Calculated properties

crystal  symmetry  case  functional  remark  result
(211) LaRu4P12 surface  Im-3  P termination above P and LaRu2 and, on the other side, P termination above P, P and Ru2P2  r²SCAN  -  surface energy γ̄ (mean of top and bottom surfaces) 1.75 J m⁻²; average isotropic surface stress (positive = tensile) 0.5 N/m
(001) Ge4SeS3 surface  Pm  S termination above Ge, Ge and Se and, on the other side, S termination above Ge, Ge, S and Se  r²SCAN+rVV10  -  surface energy γ̄ (mean of top and bottom surfaces) 0.16 J m⁻²; average isotropic surface stress (positive = tensile) 0.2 N/m
(20-1) Ta3VO8 surface  Cm  TaO termination above O and, on the other side, V termination above O  r²SCAN  -  surface energy γ̄ (mean of top and bottom surfaces) 1.05 J m⁻²; average isotropic surface stress (positive = tensile) 0.6 N/m
RuRhGa2  Fm-3m  (111) surface, ending in Rh over Ga and, on the other side, ending in Ga over Ru  r²SCAN  -  surface energy γ̄ (mean of top and bottom surfaces) 2.28 J m⁻²; average isotropic surface stress (positive = tensile) 2.2 N/m
Ba4ErRu3O12  Cm  (11-1) surface, ending in BaO3 over Ru and, on the other side, ending in BaO over BaO  r²SCAN  -  surface energy γ̄ (mean of top and bottom surfaces) 0.99 J m⁻²; average isotropic surface stress (positive = tensile) 0.0 N/m
(110) YAgHfS4 surface  Imma  a half layer of Ag termination above S  r²SCAN  -  surface energy γ̄ (mean of top and bottom surfaces) 0.54 J m⁻²; average isotropic surface stress (positive = tensile) 0.2 N/m
(011) YCoC2 surface  Amm2  a half layer of Y termination above C and, on the other side, a half layer of Y termination above Co  r²SCAN  -  surface energy γ̄ (mean of top and bottom surfaces) 2.54 J m⁻²; average isotropic surface stress (positive = tensile) -0.9 N/m
(010) Ti4Zn3Ga surface  Pmmm  Ti2Zn2 termination above Ti2ZnGa and, on the other side, Ti2ZnGa termination above Ti2Zn2  r²SCAN  -  surface energy γ̄ (mean of top and bottom surfaces) 1.79 J m⁻²; average isotropic surface stress (positive = tensile) 1.7 N/m
(0001) Ba2InAlO5 surface  P63/mmc  Al termination above 3 O and, on the other side, BaO termination above Al  r²SCAN  -  surface energy γ̄ (mean of top and bottom surfaces) 1.14 J m⁻²; occupied surface-state energy relative to the VBM 0.21 eV; average isotropic surface stress (positive = tensile) 0.3 N/m
Zr3NiIr2GaAl2  Amm2  (131) surface, ending in NiAl over Zr and, on the other side, ending in 2 Ir over 2 Zr  r²SCAN  -  surface energy γ̄ (mean of top and bottom surfaces) 1.84 J m⁻²; average isotropic surface stress (positive = tensile) 1.8 N/m
(10-10) CaPt5 surface  P6/mmm  CaPt termination above Pt and, on the other side, Pt termination above 2 Pt  r²SCAN  -  surface energy γ̄ (mean of top and bottom surfaces) 1.59 J m⁻²; average isotropic surface stress (positive = tensile) 0.3 N/m
(001) LaPtGa2Al surface  Imm2  a half layer of La termination above Ga and, on the other side, a half layer of La termination above Pt  r²SCAN  -  surface energy γ̄ (mean of top and bottom surfaces) 1.60 J m⁻²; average isotropic surface stress (positive = tensile) 0.5 N/m
NiSb3  Im-3  (110) surface, ending in half a plane of Sb over 2 Sb  r²SCAN  -  surface energy γ̄ (mean of top and bottom surfaces) 0.59 J m⁻²; average isotropic surface stress (positive = tensile) 0.9 N/m
NbSe3 (niobium triselenide)  P21/m  (001) face, Se termination above Nb, a half layer of Se and Se and, on the other side, a half layer of Se termination above Nb, Se, Se, Se, 2 Se, Nb, Nb, 2 Se, Se, Se, Se, Se, Nb, Nb, 2 Se and Se  r²SCAN+rVV10  -  surface energy γ̄ (mean of top and bottom surfaces) 0.46 J m⁻²; average isotropic surface stress (positive = tensile) 0.1 N/m
(100) Sr2GdO4 surface  Pbam  Gd termination above Sr and, on the other side, Sr termination above O  r²SCAN  -  surface energy γ̄ (mean of top and bottom surfaces) 1.02 J m⁻²; average isotropic surface stress (positive = tensile) -0.6 N/m
(001) Ba2Pd3AuSb4 surface  P-4m2  Pd termination above 2 Sb and, on the other side, Ba termination above Sb  r²SCAN+rVV10  -  surface energy γ̄ (mean of top and bottom surfaces) 1.03 J m⁻²; average isotropic surface stress (positive = tensile) 0.2 N/m
(10-11) BiNi2SnO6 surface  R3  O termination above Ni, O and O and, on the other side, Bi termination above O  r²SCAN  -  surface energy γ̄ (mean of top and bottom surfaces) 1.10 J m⁻²; average isotropic surface stress (positive = tensile) 0.1 N/m
HoMgIn  P-62m  (10-10) surface, ending in Mg over In and, on the other side, ending in HoMgIn over Mg  r²SCAN  -  surface energy γ̄ (mean of top and bottom surfaces) 1.25 J m⁻²; average isotropic surface stress (positive = tensile) 0.6 N/m
Sr5Cu2O8  I4/mmm  (110) surface, ending in half a plane of Sr over 4 O  r²SCAN  The ionisation energy lies outside the usual range, so it may be wrong  surface energy γ̄ (mean of top and bottom surfaces) 1.23 J m⁻²; energy of the lowest unoccupied surface state below the CBM 0.68 eV; average isotropic surface stress (positive = tensile) -1.2 N/m
(001) La3Mg4Zn4 surface  Immm  a half layer of La termination above 2 Mg and, on the other side, a half layer of La termination above LaZn2  r²SCAN  -  surface energy γ̄ (mean of top and bottom surfaces) 0.94 J m⁻²; average isotropic surface stress (positive = tensile) 0.6 N/m
(111) TbOsGa3 surface  Pm-3m  3 Ga termination above Ga and, on the other side, 3 Tb termination above 3 Ga  r²SCAN  -  surface energy γ̄ (mean of top and bottom surfaces) 1.55 J m⁻²; average isotropic surface stress (positive = tensile) 1.7 N/m
(10-12) Sr2PtCuP2 surface  P-6m2  PtP termination above 2 Sr and, on the other side, CuP termination above 2 Sr  r²SCAN  -  surface energy γ̄ (mean of top and bottom surfaces) 0.86 J m⁻²; average isotropic surface stress (positive = tensile) 0.3 N/m
(10-10) MgNi6Si6 surface  P6/mmm  2 Si termination above 4 Ni and, on the other side, MgNi2Si2 termination above 2 Si  r²SCAN  -  surface energy γ̄ (mean of top and bottom surfaces) 1.40 J m⁻²; average isotropic surface stress (positive = tensile) 2.6 N/m
(110) Mo5B2P surface  I4/mcm  a half layer of Mo termination above Mo2P2 and, on the other side, a half layer of Mo termination above B  r²SCAN  -  surface energy γ̄ (mean of top and bottom surfaces) 2.86 J m⁻²; average isotropic surface stress (positive = tensile) 3.4 N/m
(111) Mn5GaSe8 surface  F-43m  Mn termination above Ga and, on the other side, Mn termination above 3 Se  r²SCAN  -  surface energy γ̄ (mean of top and bottom surfaces) 0.68 J m⁻²; average isotropic surface stress (positive = tensile) 0.5 N/m
(01-12) Sr2YSbO6 surface  R-3  O termination above 2 Sr and, on the other side, 2 O termination above YSb  r²SCAN  -  surface energy γ̄ (mean of top and bottom surfaces) 1.20 J m⁻²; occupied surface-state energy relative to the VBM 0.49 eV; energy of the lowest unoccupied surface state below the CBM 1.53 eV; average isotropic surface stress (positive = tensile) 1.2 N/m
(10-12) SmAuGe surface  P63mc  Au termination above Ge and 2 Sm and, on the other side, Ge termination above Au and 2 Sm  r²SCAN  -  surface energy γ̄ (mean of top and bottom surfaces) 1.10 J m⁻²; average isotropic surface stress (positive = tensile) 0.9 N/m
(10-11) Cu3VTe3Se surface  R3m  a half layer of Cu termination above Te and, on the other side, a half layer of Cu termination above 2 Te  r²SCAN  -  surface energy γ̄ (mean of top and bottom surfaces) 0.44 J m⁻²; energy of the lowest unoccupied surface state below the CBM 0.23 eV; average isotropic surface stress (positive = tensile) 0.1 N/m
(001) TaNb2Mn3 surface  P4/mmm  Mn termination above Nb, Mn and Ta and, on the other side, Nb termination above Mn and Ta  r²SCAN  -  surface energy γ̄ (mean of top and bottom surfaces) 3.57 J m⁻²; average isotropic surface stress (positive = tensile) 2.6 N/m
(001) YHfAu4 surface  P4/mmm  a half layer of Au termination above Au and Hf and, on the other side, a half layer of Au termination above Y  r²SCAN  -  surface energy γ̄ (mean of top and bottom surfaces) 1.63 J m⁻²; average isotropic surface stress (positive = tensile) 2.0 N/m
Hf2(PO4)2(SO4)  Cc  (110) face, O termination above S, O, O, HfO, O, O and P and, on the other side, O termination above HfO, O and O  r²SCAN  -  surface energy γ̄ (mean of top and bottom surfaces) 1.36 J m⁻²; average isotropic surface stress (positive = tensile) 0.7 N/m
(0001) Ba7Al13 surface  P-3m1  Ba termination above Al and, on the other side, Al termination above Ba  r²SCAN  -  surface energy γ̄ (mean of top and bottom surfaces) 0.55 J m⁻²; average isotropic surface stress (positive = tensile) 0.6 N/m